Simulation summary

Task: estimate the PBE0-D3(BJ)//ωB97X-D3(BJ) result for CClBrI⁺ formation from gas-phase CHClBrI (e⁻ + CHClBrI → CClBrI⁺ + H + 2e⁻).
Answer: thermochemical threshold at 0 K 11.49 eV

Q: What does LAK on r2SCAN geometries give for a Zn atom (bonded to 5 O; 3.43 Å from the defect) at an O vacancy (charge +2; the missing O was bonded to 2 In, 1 Ga and 1 Zn; nearest metals Ga at 2.0 Å, In at 2.1 Å, In at 2.5 Å, Zn at 2.6 Å and Zn at 3.2 Å) in a-In–Ga–Zn–O with cation ratio In:Ga:Zn = 4:2:3 (remark: such values missed their lab check; a learned potential made the glass)?
A: The ⁶⁷Zn quadrupole coupling constant (C_Q) is -11.8 MHz.